According to MACE-MPA-0 (machine-learned potential), Ta4NbW3C4 in Pm has a V/N of 13.3 Å^3/atom.
According to DFT-LDA, orthorhombic ZnPbCs₂Br₆ in No. 25 has a heat of formation of -1.50 eV atom⁻¹.